{"compound": "CoSb2-type iridium dinitride", "system": "+2.4% uniaxial strain along [010]", "method": "HSE06 hybrid DFT", "volume [Å³ per atom]": 9.1}
{"compound": "LiCd2GaS4", "space_group": "I-42m, no. 121", "system": "-3% biaxial strain in the (001) plane", "method": "HSE03", "calculated band gap [eV]": 2.80}
{"compound": "dicobalt boride", "space_group": "I4/mcm, no. 140", "system": "at 8 GPa", "method": "PBEsol+DMFT", "largest lasting moment of a d shell in the paramagnet [μB]": 0.430, "largest instantaneous moment of a d shell [μB]": 1.481, "mass enhancement of the quasiparticles": 1.733}
{"compound": "Nb4Mn", "space_group": "I4/m, no. 87", "system": "+3% biaxial strain in the (001) plane", "method": "MS-PBEl", "density of states within about 0.2 eV of the Fermi level [states/eV per atom]": 0.873}
{"compound": "Ta6TeS3", "space_group": "Amm2", "method": "SevenNet-l3i5 (machine-learned potential)", "remark": "doubtful: it includes the strain energy of another functional's geometry", "energy of mixing from Ta3Te2 and Ta3S2 in the I4/mmm structure [meV/atom]": -2.893}
{"compound": "LaCo2Ge2", "space_group": "I4/mmm, no. 139", "method": "rev-vdW-DF2", "remark": "without LO-TO splitting", "top optical phonon [cm⁻¹]": 279}
{"compound": "ordered In0.25Al0.75Bi", "space_group": "Cm, no. 8", "method": "HSE06 hybrid DFT", "calculated band gap [eV]": 0.00}
{"compound": "nickel(III) fluoride", "space_group": "R-3c, no. 167", "system": "on the lattice of PdF3", "method": "DFT (PBEsol)", "remark": "without LO-TO splitting", "top optical phonon [cm⁻¹]": 435}